Relaxed structures from a DFT study of La on Hf's site next to interstitial H in HfO2 (P21/c)

They can include metastable forms and reference structures, such as a clean host or a free molecule. Learned potentials proposed many of the starting structures, and made any amorphous part.

A periodic cell (HHf47LaO96, charge +1, net moment 1 μB), relaxed in HSE06:
145
Lattice="-4.2463 10.3485 -5.2284 4.2463 10.3485 5.2284 11.134 -5.1742 -5.2284" pbc="T T T"
Hf 7.809 7.538 -8.953
O 6.188 6.451 -7.934
O 6.694 3.908 -7.754
O 6.761 9.137 -7.74
O 8.51 1.726 -7.044
O 8.501 6.909 -7.043
O 3.369 7.206 -6.936
Hf -0.002 7.946 -6.757
Hf 5.3 8.06 -6.753
La 2.306 5.201 -6.351
H 3 7.958 -6.441
Hf 7.379 0.201 -6.321
Hf 7.336 5.409 -6.322
Hf 2.205 10.585 -6.309
Hf 7.379 10.611 -6.306
O 9.077 9.49 -6.051
O 9.078 -0.863 -6.032
O 9.041 4.306 -6.041
O -1.18 9.457 -6.03
O 3.945 9.473 -6.032
O 4.442 4.328 -5.947
O 10.902 11.682 -5.353
O 10.899 -3.855 -5.326
O 5.795 1.345 -5.348
O 10.889 1.339 -5.332
O 0.596 6.536 -5.27
O 10.884 6.499 -5.347
O 5.795 6.579 -5.306
O 0.631 11.677 -5.349
O 5.771 11.697 -5.344
O 6.296 3.91 -5.064
O 1.165 9.015 -5.128
O 6.284 9.071 -5.121
O 8.093 0.868 -4.428
O 8.082 6.054 -4.434
O -2.168 11.193 -4.419
O 2.957 11.241 -4.443
O 8.11 11.235 -4.418
O 3.033 6.067 -4.272
Hf 9.825 10.118 -4.174
Hf 9.827 -0.2 -4.146
Hf 9.793 4.972 -4.148
Hf -0.438 10.116 -4.15
Hf 4.653 10.124 -4.135
Hf 9.801 15.31 -4.134
Hf 4.713 5.015 -3.975
Hf 6.918 2.333 -3.672
Hf 12.031 2.384 -3.704
Hf 1.755 7.527 -3.666
Hf 12.032 7.542 -3.695
Hf 6.923 7.572 -3.686
Hf 1.737 12.724 -3.712
Hf 6.854 12.71 -3.732
Hf 12.062 12.724 -3.729
O 8.678 -1.707 -3.43
O 3.489 3.464 -3.43
O 8.599 3.471 -3.419
O -1.616 8.616 -3.427
O 8.638 8.639 -3.433
O 3.479 8.65 -3.392
O -1.618 13.781 -3.444
O 3.385 13.847 -3.412
O 8.557 13.846 -3.378
O 10.478 11.584 -2.76
O 5.336 16.829 -2.821
O 5.326 1.258 -2.726
O 10.46 1.274 -2.721
O 0.188 6.413 -2.691
O 10.461 6.434 -2.739
O 5.366 6.46 -2.661
O 0.173 11.59 -2.731
O 5.318 11.551 -2.729
O 5.663 14.109 -2.648
O 5.828 -1.248 -2.507
O 0.682 3.911 -2.485
O 5.809 3.921 -2.464
O 10.928 3.934 -2.511
O 0.673 9.083 -2.502
O 5.814 9.076 -2.502
O 10.946 9.097 -2.507
O 0.659 14.266 -2.501
O 2.513 1.708 -1.793
O 7.657 1.704 -1.826
O 12.772 1.753 -1.804
O 2.49 6.917 -1.757
O 7.673 6.884 -1.819
O 12.764 6.891 -1.782
O 2.476 12.03 -1.831
O 7.6 12.126 -1.787
O 2.525 17.226 -1.818
Hf 9.416 13.001 -1.642
Hf -0.886 2.794 -1.521
Hf 4.216 2.807 -1.518
Hf 9.374 2.813 -1.538
Hf -0.899 7.972 -1.522
Hf 4.218 7.987 -1.506
Hf 9.37 7.982 -1.545
Hf -0.889 13.14 -1.536
Hf 4.158 13.098 -1.539
Hf 1.342 0.195 -1.079
Hf 1.324 5.387 -1.078
Hf 6.468 5.405 -1.055
Hf 11.584 5.385 -1.084
Hf 1.309 10.544 -1.081
Hf 6.439 10.548 -1.089
Hf 1.335 15.729 -1.098
O 3.054 4.32 -0.814
O 8.171 4.292 -0.797
O 13.307 4.31 -0.772
O 3.036 9.475 -0.785
O 8.192 9.499 -0.817
O 3.041 14.641 -0.804
O 4.878 6.51 -0.092
O 10.039 6.525 -0.149
O 4.868 11.621 -0.125
O 0.245 3.834 0.113
O 5.345 3.845 0.112
O 10.5 3.854 0.08
O 0.224 9.016 0.11
O 5.368 9.012 0.108
O 10.496 9.04 0.098
O 0.246 14.174 0.104
O 0.244 19.363 0.107
O 5.253 14.061 0.158
O 2.054 6.03 0.83
O 7.204 6.069 0.793
O 2.068 11.222 0.803
O 7.195 11.22 0.8
O 2.06 16.37 0.804
O 12.305 6.041 0.894
Hf 8.897 4.948 1.072
Hf 3.788 4.97 1.09
Hf 3.787 10.137 1.084
Hf 8.897 10.139 1.087
Hf 3.784 15.297 1.096
Hf 6.015 7.554 1.535
Hf 11.14 7.612 1.452
Hf 6.002 12.692 1.551
O 2.611 8.64 1.82
O 7.736 8.648 1.815
O 2.602 13.802 1.835
O 4.448 6.435 2.505
O 4.441 11.595 2.515
O 4.933 9.092 2.725
Hf 3.365 7.985 3.701

A periodic cell (HHf47LaO96), relaxed in HSE06:
145
Lattice="-4.2463 10.3485 -5.2284 4.2463 10.3485 5.2284 11.134 -5.1742 -5.2284" pbc="T T T"
La 7.842 7.653 -9.022
O 6.154 6.342 -7.837
O 6.699 3.874 -7.721
O 6.57 9.208 -7.666
O 8.506 1.728 -7.019
O 3.366 6.905 -7.031
Hf 5.093 2.791 -6.765
Hf 0.033 7.967 -6.771
O 8.514 7.032 -6.706
Hf 5.092 7.97 -6.746
Hf 7.305 0.216 -6.325
Hf 7.248 5.313 -6.254
Hf 2.217 5.38 -6.317
H 8.166 7.817 -6.251
Hf 2.216 10.563 -6.312
Hf 7.327 10.601 -6.308
O 9.06 4.373 -6.076
O -1.135 9.46 -6.085
O 8.955 -0.901 -6.037
O 3.94 4.306 -6.018
O 9.05 9.441 -6.015
O 3.931 9.481 -6.023
O 10.825 -3.918 -5.463
O 5.742 1.348 -5.331
O 10.882 1.387 -5.344
O 0.653 6.499 -5.34
O 5.739 6.514 -5.287
O 10.928 6.526 -5.315
O 0.648 11.68 -5.327
O 5.766 11.683 -5.348
O 10.901 11.667 -5.338
O 6.237 3.848 -5.11
O 1.16 8.999 -5.128
O 6.26 9.002 -5.096
O 8.035 0.876 -4.423
O 2.947 6.036 -4.413
O -2.153 11.008 -4.432
O 2.961 11.215 -4.423
O 8.084 11.231 -4.42
O 8.015 5.985 -4.348
Hf 9.739 -0.174 -4.155
Hf -0.421 10.098 -4.16
Hf 4.651 4.965 -4.116
Hf 9.782 4.977 -4.138
Hf 4.679 10.129 -4.143
Hf 9.788 10.131 -4.138
Hf 9.809 15.311 -4.141
Hf 6.879 2.378 -3.681
Hf 12.019 2.389 -3.714
Hf 1.783 7.547 -3.695
Hf 6.874 7.539 -3.66
Hf 12.028 7.536 -3.686
Hf 1.794 12.725 -3.703
Hf 6.895 12.73 -3.702
Hf 12.031 12.713 -3.696
O 8.626 -1.738 -3.432
O 8.619 3.446 -3.44
O 3.49 3.455 -3.392
O -1.594 8.57 -3.44
O 3.503 8.63 -3.416
O 8.609 8.617 -3.422
O 3.53 13.778 -3.44
O 8.614 13.815 -3.409
O -1.371 13.872 -3.295
O 5.316 1.257 -2.712
O 10.443 1.311 -2.746
O 0.208 6.433 -2.722
O 5.311 6.42 -2.696
O 10.432 6.433 -2.728
O 0.2 11.614 -2.702
O 5.335 11.599 -2.736
O 10.439 11.595 -2.728
O 5.333 16.767 -2.739
O 5.827 -1.248 -2.515
O 0.689 3.919 -2.538
O 5.801 3.916 -2.494
O 10.926 3.935 -2.51
O 0.695 9.092 -2.5
O 5.802 9.093 -2.49
O 10.913 9.091 -2.516
O 0.874 14.294 -2.451
O 5.818 14.266 -2.505
O 2.493 1.725 -1.773
O 7.639 1.72 -1.811
O 12.773 1.702 -1.828
O 2.528 6.896 -1.81
O 7.62 6.916 -1.771
O 12.75 6.877 -1.829
O 2.524 12.06 -1.811
O 7.629 12.071 -1.811
O 2.544 17.259 -1.818
Hf -0.921 2.811 -1.559
Hf 4.22 2.801 -1.509
Hf 9.362 2.807 -1.543
Hf -0.907 7.995 -1.534
Hf 4.236 7.984 -1.521
Hf 9.355 7.977 -1.525
Hf 4.245 13.145 -1.532
Hf -0.672 13.225 -1.484
Hf 1.348 0.17 -1.097
Hf 1.31 5.409 -1.102
Hf 6.466 5.385 -1.081
Hf 11.586 5.379 -1.083
Hf 1.345 10.554 -1.077
Hf 6.459 10.564 -1.084
Hf 1.396 15.782 -1.073
O 3.01 4.274 -0.76
O 8.188 4.317 -0.822
O 13.276 4.264 -0.788
O 3.056 9.475 -0.798
O 8.186 9.499 -0.816
O 3.101 14.667 -0.801
O 4.907 6.53 -0.111
O 10.017 6.504 -0.116
O 4.891 11.68 -0.127
O 0.097 3.996 -0.043
O 10.489 3.838 0.105
O 5.368 3.852 0.109
O 0.227 9.046 0.109
O 5.375 9.027 0.118
O 10.476 9.017 0.107
O 0.277 14.22 0.124
O 5.392 14.181 0.104
O 0.232 19.337 0.111
O 2.062 6.041 0.8
O 7.193 6.022 0.818
O 12.33 6.041 0.802
O 2.089 11.224 0.803
O 7.197 11.215 0.814
O 2.095 16.391 0.818
Hf 3.836 5.021 1.076
Hf 8.925 4.958 1.081
Hf 3.8 10.137 1.091
Hf 8.921 10.14 1.085
Hf 3.821 15.305 1.084
Hf 11.15 7.545 1.514
Hf 6.042 7.56 1.525
Hf 6.014 12.719 1.529
O 2.612 8.64 1.817
O 7.768 8.615 1.782
O 2.608 13.812 1.8
O 4.467 6.443 2.51
O 4.459 11.604 2.464
O 4.931 9.078 2.725
Hf 3.349 7.969 3.706

A periodic cell (HHf47LaO96, charge -2), relaxed in HSE06:
145
Lattice="-4.2463 10.3485 -5.2284 4.2463 10.3485 5.2284 11.134 -5.1742 -5.2284" pbc="T T T"
Hf 7.766 7.551 -8.924
O 6.21 6.411 -7.961
O 6.705 3.908 -7.752
O 6.69 9.032 -7.698
O 8.558 1.682 -7.145
O 3.405 6.866 -7.063
O 8.537 6.882 -7.056
Hf 5.123 2.814 -6.777
Hf -0.006 7.998 -6.751
Hf 5.112 7.975 -6.736
Hf 7.356 0.215 -6.387
Hf 2.213 5.385 -6.318
Hf 7.35 5.387 -6.335
Hf 7.388 10.531 -6.318
Hf 2.237 10.629 -6.276
O 9.037 -0.926 -6.06
O 9.073 4.308 -6.088
O 3.912 4.274 -6.025
O 3.93 9.413 -5.953
O -1.211 9.482 -6.041
O 9.092 9.454 -6.04
O 10.888 -3.833 -5.353
O 5.77 1.313 -5.374
O 10.9 1.336 -5.385
O 0.642 6.493 -5.358
O 10.902 6.497 -5.36
O 10.916 11.678 -5.364
O 5.759 6.475 -5.349
O 0.519 11.637 -5.326
O 6.222 3.835 -5.169
O 5.876 11.516 -5.19
O 1.095 8.988 -5.121
O 6.282 8.956 -5.107
O 6.314 14.262 -4.999
O 8.184 0.976 -4.682
O 8.095 6.067 -4.455
O 2.956 6.029 -4.434
O -2.203 11.203 -4.415
O 8.184 11.266 -4.447
O 2.906 11.011 -4.279
Hf 9.777 -0.202 -4.161
Hf 9.801 4.926 -4.159
Hf 9.826 10.123 -4.164
Hf 9.794 15.318 -4.159
Hf 4.685 4.946 -4.148
Hf -0.452 10.14 -4.148
Hf 4.699 10.071 -4.097
Hf 6.891 2.298 -3.8
Hf 1.837 12.707 -3.841
Hf 12.026 2.382 -3.715
Hf 1.775 7.534 -3.718
Hf 6.915 7.527 -3.702
Hf 12.015 7.521 -3.72
Hf 6.916 12.708 -3.686
Hf 12.039 12.718 -3.742
O 8.516 3.502 -3.564
O -1.627 8.615 -3.457
O 3.561 13.758 -3.507
O 8.606 -1.675 -3.396
O 3.486 3.479 -3.401
O 3.526 8.533 -3.411
O 8.614 8.654 -3.418
O -1.65 13.814 -3.42
O 8.624 13.831 -3.403
O 10.603 1.14 -2.791
O 0.207 6.417 -2.76
O 10.469 11.601 -2.753
O 5.262 1.307 -2.745
O 5.325 6.419 -2.73
O 10.416 6.441 -2.735
O 0.208 11.604 -2.745
O 5.33 11.6 -2.686
O 5.332 16.812 -2.727
O 10.999 3.966 -2.587
O 5.788 -1.223 -2.497
O 0.657 3.91 -2.498
O 5.84 3.913 -2.509
O 0.687 9.086 -2.523
O 5.804 9.092 -2.486
O 10.938 9.071 -2.535
O 0.691 14.267 -2.537
O 5.796 14.272 -2.464
O 7.749 1.147 -2.301
O 12.767 6.848 -1.856
O 2.503 1.732 -1.808
O 12.791 1.718 -1.812
O 2.497 6.885 -1.809
O 7.599 6.968 -1.789
O 7.662 12.048 -1.821
O 2.509 12.094 -1.844
O 2.501 17.271 -1.793
Hf -0.887 7.971 -1.561
Hf -0.854 13.13 -1.566
La 9.188 2.692 -1.452
Hf -0.91 2.786 -1.545
Hf 4.265 2.802 -1.525
Hf 4.219 7.965 -1.524
Hf 9.353 7.987 -1.533
Hf 4.232 13.135 -1.543
Hf 1.337 0.228 -1.087
Hf 1.326 5.383 -1.09
Hf 6.431 5.421 -1.069
Hf 11.555 5.368 -1.098
Hf 1.343 10.578 -1.131
Hf 6.457 10.568 -1.075
Hf 1.341 15.733 -1.122
O 3.075 14.669 -0.853
O 3.026 4.292 -0.805
O 13.292 4.301 -0.806
O 8.197 4.589 -0.786
O 3.063 9.49 -0.83
O 8.181 9.49 -0.791
H 6.782 2.293 -0.547
O 4.86 6.541 -0.1
O 10.027 6.551 -0.104
O 4.884 11.69 -0.107
O 0.212 3.854 0.124
O 5.301 3.909 0.106
O 0.244 9.01 0.066
O 5.366 9.04 0.118
O 10.502 9.047 0.108
O 0.267 14.177 0.082
O 5.359 14.187 0.127
O 0.225 19.374 0.096
O 2.076 6.059 0.781
O 12.359 6.101 0.773
O 2.08 11.221 0.764
O 7.2 11.239 0.8
O 2.076 16.373 0.769
O 7.146 6.062 0.879
Hf 3.775 4.965 1.087
Hf 8.92 5.016 1.099
Hf 3.79 10.142 1.077
Hf 8.918 10.138 1.099
Hf 3.789 15.299 1.068
Hf 6 7.573 1.544
Hf 11.156 7.573 1.524
Hf 6.022 12.732 1.538
O 2.636 8.628 1.794
O 7.728 8.653 1.815
O 2.605 13.793 1.781
O 4.441 6.437 2.501
O 4.444 11.603 2.49
O 4.922 9.11 2.73
Hf 3.35 7.982 3.696

A periodic cell (HHf47LaO96, charge +1, net moment 1 μB), relaxed in DD-r2SCAN (22% exact exchange):
145
Lattice="-4.2408 10.328 -5.2028 4.2408 10.328 5.2028 11.0645 -5.164 -5.2028" pbc="T T T"
Hf 7.742 7.526 -8.909
O 6.128 6.434 -7.888
O 6.648 3.901 -7.721
O 6.708 9.119 -7.706
O 8.431 1.745 -6.988
O 8.42 6.918 -6.986
O 3.319 7.208 -6.882
Hf -0.023 7.926 -6.723
Hf 5.251 8.042 -6.716
H 2.94 7.946 -6.388
Hf 7.323 0.196 -6.29
La 2.284 5.183 -6.328
Hf 7.276 5.394 -6.29
Hf 2.173 10.563 -6.278
Hf 7.322 10.586 -6.275
O 9.031 -0.84 -6.02
O 8.993 4.321 -6.03
O 4.436 4.364 -5.95
O -1.177 9.463 -6.02
O 3.925 9.482 -6.02
O 9.03 9.495 -6.039
O 10.823 -3.845 -5.294
O 5.743 1.338 -5.313
O 10.813 1.339 -5.3
O 10.807 6.489 -5.314
O 5.743 6.571 -5.269
O 0.604 11.657 -5.319
O 5.72 11.675 -5.311
O 10.824 11.662 -5.32
O 0.572 6.525 -5.241
O 6.247 3.887 -5.055
O 1.152 8.993 -5.109
O 6.245 9.051 -5.099
O 8.023 0.843 -4.385
O 8.009 6.017 -4.389
O -2.188 11.148 -4.376
O 2.912 11.198 -4.401
O 8.041 11.189 -4.372
O 2.99 6.031 -4.228
Hf 9.766 10.101 -4.151
Hf 9.767 -0.197 -4.124
Hf 9.732 4.966 -4.126
Hf -0.448 10.099 -4.129
Hf 4.62 10.109 -4.114
Hf 9.742 15.282 -4.111
Hf 4.683 5.011 -3.957
Hf 6.87 2.333 -3.654
Hf 11.958 2.382 -3.685
Hf 11.959 7.531 -3.677
Hf 6.876 7.562 -3.666
Hf 1.711 12.702 -3.694
Hf 6.81 12.688 -3.712
Hf 11.989 12.703 -3.711
Hf 1.732 7.515 -3.647
O 8.636 -1.727 -3.43
O 3.48 3.435 -3.441
O 8.563 3.441 -3.422
O -1.602 8.576 -3.43
O 3.466 8.611 -3.395
O 8.603 8.597 -3.435
O -1.607 13.731 -3.447
O 3.368 13.798 -3.416
O 8.521 13.797 -3.375
O 5.292 16.798 -2.801
O 5.284 1.256 -2.707
O 10.393 1.268 -2.701
O 0.171 6.398 -2.673
O 10.394 6.419 -2.718
O 5.279 11.53 -2.709
O 0.154 11.563 -2.711
O 10.411 11.559 -2.739
O 5.324 6.446 -2.64
O 5.625 14.084 -2.643
O 5.797 -1.24 -2.501
O 0.677 3.906 -2.478
O 5.782 3.916 -2.46
O 10.873 3.928 -2.503
O 0.667 9.068 -2.495
O 5.783 9.063 -2.493
O 10.891 9.081 -2.499
O 0.651 14.241 -2.494
O 2.478 1.73 -1.763
O 7.597 1.724 -1.797
O 12.685 1.773 -1.773
O 7.613 6.895 -1.787
O 12.679 6.9 -1.751
O 2.437 12.032 -1.8
O 2.488 17.216 -1.788
O 2.454 6.928 -1.727
O 7.538 12.142 -1.743
Hf 9.37 12.975 -1.622
Hf -0.885 2.785 -1.512
Hf 4.192 2.799 -1.512
Hf 9.325 2.804 -1.53
Hf -0.899 7.954 -1.513
Hf 4.192 7.97 -1.498
Hf 9.321 7.963 -1.536
Hf -0.891 13.111 -1.527
Hf 4.132 13.069 -1.531
Hf 1.33 0.193 -1.073
Hf 1.312 5.374 -1.074
Hf 11.521 5.371 -1.078
Hf 1.295 10.521 -1.075
Hf 6.404 10.528 -1.082
Hf 1.322 15.694 -1.092
Hf 6.429 5.392 -1.048
O 3.053 4.337 -0.833
O 8.143 4.307 -0.813
O 13.252 4.322 -0.784
O 3.033 9.481 -0.801
O 8.166 9.507 -0.835
O 3.038 14.636 -0.82
O 4.844 6.501 -0.086
O 9.982 6.511 -0.141
O 4.837 11.601 -0.118
O 0.25 3.825 0.109
O 5.323 3.836 0.105
O 10.455 3.842 0.076
O 0.226 8.996 0.105
O 5.347 8.994 0.103
O 10.45 9.017 0.092
O 0.25 14.144 0.098
O 0.248 19.322 0.101
O 5.228 14.029 0.154
O 2.029 5.995 0.846
O 7.152 6.035 0.81
O 2.042 11.177 0.821
O 7.145 11.172 0.82
O 2.034 16.315 0.821
O 12.229 6.006 0.915
Hf 8.855 4.943 1.065
Hf 3.771 4.964 1.085
Hf 3.772 10.121 1.081
Hf 8.859 10.122 1.083
Hf 3.768 15.271 1.091
Hf 11.088 7.598 1.447
Hf 5.986 7.544 1.527
Hf 5.976 12.671 1.542
O 2.618 8.599 1.791
O 7.717 8.609 1.786
O 2.608 13.753 1.809
O 4.424 6.42 2.499
O 4.42 11.571 2.508
O 4.921 9.078 2.708
Hf 3.359 7.966 3.685

A periodic cell (HHf47LaO96), relaxed in DD-r2SCAN (22% exact exchange):
145
Lattice="-4.2408 10.328 -5.2028 4.2408 10.328 5.2028 11.0645 -5.164 -5.2028" pbc="T T T"
La 7.781 7.642 -8.984
O 6.092 6.33 -7.795
O 6.645 3.871 -7.689
O 6.516 9.194 -7.631
O 8.422 1.749 -6.963
O 3.31 6.913 -6.975
Hf 5.046 2.784 -6.73
O 8.438 7.035 -6.651
Hf 0.01 7.95 -6.735
Hf 5.045 7.951 -6.713
Hf 7.243 0.214 -6.293
Hf 2.182 5.367 -6.285
Hf 2.181 10.539 -6.279
Hf 7.265 10.58 -6.277
Hf 7.193 5.302 -6.227
H 8.079 7.818 -6.209
O 9.01 4.388 -6.067
O -1.132 9.472 -6.078
O 8.901 -0.876 -6.028
O 3.913 4.319 -6.005
O 9.002 9.449 -6.012
O 3.905 9.484 -6.011
O 10.743 -3.911 -5.431
O 5.685 1.349 -5.298
O 10.802 1.384 -5.311
O 0.624 6.49 -5.306
O 5.688 6.504 -5.257
O 10.849 6.514 -5.282
O 10.821 11.645 -5.305
O 0.618 11.66 -5.292
O 5.71 11.663 -5.315
O 6.192 3.838 -5.09
O 1.14 8.98 -5.105
O 6.22 8.982 -5.077
O 7.96 0.85 -4.379
O 2.899 6.001 -4.368
O -2.184 10.949 -4.382
O 2.913 11.171 -4.379
O 8.011 11.187 -4.378
O 7.946 5.951 -4.307
Hf 9.677 -0.17 -4.132
Hf 4.614 4.957 -4.094
Hf 9.72 4.97 -4.117
Hf -0.434 10.082 -4.134
Hf 4.641 10.113 -4.121
Hf 9.726 10.115 -4.118
Hf 9.747 15.285 -4.121
Hf 6.829 2.377 -3.663
Hf 11.943 2.386 -3.695
Hf 1.757 7.536 -3.675
Hf 11.952 7.524 -3.667
Hf 1.767 12.704 -3.684
Hf 6.845 12.709 -3.682
Hf 11.957 12.692 -3.677
Hf 6.825 7.526 -3.642
O 8.586 -1.757 -3.434
O 3.475 3.424 -3.393
O 8.577 3.418 -3.443
O -1.58 8.524 -3.443
O 3.489 8.59 -3.418
O 8.568 8.577 -3.427
O 3.513 13.729 -3.442
O 8.571 13.767 -3.41
O -1.336 13.796 -3.311
O 5.271 1.252 -2.691
O 10.373 1.307 -2.726
O 0.189 6.417 -2.7
O 5.267 6.405 -2.677
O 10.362 6.417 -2.708
O 0.186 11.582 -2.68
O 5.29 11.574 -2.715
O 10.368 11.571 -2.709
O 5.289 16.733 -2.718
O 5.794 -1.243 -2.505
O 0.682 3.915 -2.529
O 5.767 3.912 -2.486
O 10.868 3.928 -2.503
O 0.687 9.074 -2.49
O 5.77 9.078 -2.483
O 10.853 9.075 -2.507
O 5.783 14.242 -2.497
O 0.865 14.272 -2.44
O 7.576 1.74 -1.78
O 12.684 1.724 -1.798
O 2.489 6.909 -1.776
O 12.661 6.885 -1.799
O 2.486 12.061 -1.778
O 7.566 12.071 -1.78
O 2.506 17.251 -1.786
O 2.451 1.749 -1.733
O 7.558 6.926 -1.742
Hf -0.925 2.802 -1.551
Hf 4.193 2.792 -1.498
Hf 9.307 2.799 -1.533
Hf -0.91 7.974 -1.525
Hf 4.21 7.965 -1.512
Hf 9.302 7.958 -1.516
Hf 4.217 13.117 -1.522
Hf -0.677 13.194 -1.474
Hf 1.333 0.164 -1.09
Hf 1.297 5.395 -1.096
Hf 6.426 5.372 -1.076
Hf 11.519 5.365 -1.077
Hf 1.33 10.529 -1.071
Hf 6.419 10.54 -1.077
Hf 1.381 15.749 -1.065
O 3.008 4.293 -0.777
O 8.157 4.333 -0.837
O 13.219 4.276 -0.804
O 3.053 9.482 -0.814
O 8.156 9.504 -0.831
O 3.097 14.663 -0.815
O 0.093 3.987 -0.05
O 4.873 6.519 -0.104
O 9.956 6.494 -0.109
O 4.857 11.659 -0.119
O 5.348 3.843 0.105
O 10.439 3.828 0.101
O 0.228 9.025 0.104
O 5.352 9.006 0.113
O 10.427 8.997 0.103
O 5.368 14.15 0.101
O 0.279 14.189 0.121
O 0.232 19.294 0.103
O 2.03 5.994 0.826
O 7.14 5.988 0.835
O 12.252 6.007 0.818
O 2.06 11.178 0.821
O 7.143 11.169 0.834
O 2.066 16.334 0.837
Hf 3.82 5.013 1.075
Hf 8.881 4.952 1.078
Hf 3.783 10.12 1.086
Hf 8.878 10.123 1.083
Hf 3.803 15.279 1.081
Hf 6.012 7.549 1.518
Hf 11.094 7.534 1.507
Hf 5.984 12.697 1.524
O 2.618 8.597 1.785
O 7.749 8.573 1.754
O 2.612 13.761 1.772
O 4.442 6.429 2.505
O 4.435 11.579 2.46
O 4.917 9.063 2.707
Hf 3.341 7.95 3.688

A periodic cell (HHf47LaO96, charge -2), relaxed in DD-r2SCAN (22% exact exchange):
145
Lattice="-4.2408 10.328 -5.2028 4.2408 10.328 5.2028 11.0645 -5.164 -5.2028" pbc="T T T"
Hf 7.699 7.542 -8.869
O 6.147 6.4 -7.904
O 6.655 3.905 -7.708
O 6.638 9.017 -7.651
O 8.48 1.702 -7.088
O 3.353 6.872 -6.998
O 8.46 6.889 -6.993
Hf 5.079 2.807 -6.734
Hf -0.028 7.978 -6.704
Hf 5.068 7.959 -6.688
Hf 7.297 0.214 -6.349
Hf 2.181 5.372 -6.273
Hf 7.292 5.375 -6.292
Hf 7.327 10.509 -6.274
Hf 2.203 10.598 -6.232
O 9.023 4.321 -6.065
O 8.987 -0.904 -6.039
O 3.888 4.287 -6
O -1.208 9.489 -6.021
O 9.042 9.456 -6.018
O 3.898 9.406 -5.915
O 10.812 -3.82 -5.309
O 5.715 1.313 -5.333
O 10.822 1.339 -5.341
O 0.616 6.483 -5.313
O 5.707 6.466 -5.304
O 10.825 6.487 -5.317
O 0.501 11.622 -5.286
O 10.839 11.658 -5.322
O 6.182 3.827 -5.136
O 6.24 8.94 -5.073
O 1.078 8.969 -5.089
O 5.823 11.493 -5.146
O 6.274 14.235 -4.966
O 8.12 0.967 -4.65
O 2.913 5.997 -4.381
O 8.027 6.038 -4.404
O -2.22 11.163 -4.364
O 8.117 11.226 -4.395
O 2.856 10.97 -4.22
Hf 9.713 -0.193 -4.128
Hf 4.651 4.94 -4.115
Hf 9.742 4.922 -4.126
Hf -0.463 10.125 -4.115
Hf 4.658 10.055 -4.059
Hf 9.767 10.106 -4.132
Hf 9.733 15.293 -4.125
Hf 6.842 2.294 -3.773
Hf 1.816 12.687 -3.807
Hf 11.951 2.381 -3.684
Hf 1.753 7.524 -3.686
Hf 6.865 7.517 -3.67
Hf 11.943 7.51 -3.691
Hf 6.867 12.687 -3.655
Hf 11.967 12.697 -3.716
O 8.477 3.477 -3.554
O -1.613 8.578 -3.452
O 3.551 13.71 -3.496
O 8.559 -1.679 -3.378
O 3.472 3.452 -3.391
O 3.513 8.493 -3.397
O 8.573 8.618 -3.406
O -1.639 13.767 -3.411
O 8.583 13.787 -3.391
O 10.536 1.138 -2.761
O 5.221 1.301 -2.713
O 0.19 6.403 -2.728
O 5.284 6.4 -2.696
O 10.349 6.428 -2.704
O 0.193 11.579 -2.716
O 5.288 11.576 -2.654
O 10.4 11.578 -2.725
O 5.289 16.777 -2.694
O 10.941 3.963 -2.565
O 5.756 -1.22 -2.475
O 0.651 3.906 -2.478
O 5.816 3.9 -2.486
O 0.68 9.071 -2.503
O 5.772 9.076 -2.465
O 10.88 9.055 -2.517
O 0.687 14.24 -2.52
O 5.767 14.247 -2.444
O 7.698 1.133 -2.285
O 12.706 1.736 -1.772
O 2.467 1.752 -1.768
O 2.461 6.895 -1.767
O 12.685 6.854 -1.82
O 7.602 12.046 -1.781
O 2.476 12.094 -1.802
O 2.464 17.262 -1.751
O 7.536 6.979 -1.746
Hf -0.91 2.778 -1.525
Hf 4.234 2.796 -1.505
Hf 4.194 7.946 -1.502
Hf -0.889 7.954 -1.541
Hf 9.302 7.969 -1.511
Hf -0.855 13.102 -1.546
Hf 4.207 13.108 -1.521
La 9.122 2.685 -1.424
Hf 1.323 0.225 -1.07
Hf 1.31 5.372 -1.072
Hf 6.394 5.406 -1.051
Hf 11.491 5.356 -1.079
Hf 6.419 10.544 -1.057
Hf 1.33 10.554 -1.115
Hf 1.328 15.698 -1.107
O 3.073 14.665 -0.858
O 3.021 4.308 -0.809
O 13.236 4.314 -0.806
O 8.172 4.612 -0.787
O 3.06 9.494 -0.834
O 8.151 9.493 -0.793
H 6.775 2.282 -0.515
O 4.83 6.529 -0.082
O 9.971 6.545 -0.082
O 4.853 11.67 -0.088
O 0.214 3.848 0.132
O 5.278 3.899 0.112
O 0.248 8.993 0.073
O 5.344 9.019 0.125
O 10.457 9.031 0.114
O 0.271 14.147 0.087
O 5.338 14.158 0.134
O 0.229 19.336 0.102
O 2.052 6.029 0.808
O 12.289 6.078 0.798
O 2.056 11.178 0.789
O 7.15 11.195 0.828
O 2.05 16.318 0.795
O 7.092 6.02 0.913
Hf 3.76 4.96 1.094
Hf 8.879 5.012 1.11
Hf 3.774 10.125 1.084
Hf 8.877 10.121 1.106
Hf 3.773 15.274 1.076
Hf 5.972 7.56 1.549
Hf 11.102 7.564 1.531
Hf 5.992 12.71 1.542
O 2.64 8.591 1.779
O 7.71 8.61 1.797
O 2.611 13.745 1.764
O 4.418 6.421 2.506
O 4.422 11.578 2.495
O 4.91 9.094 2.723
Hf 3.342 7.964 3.691
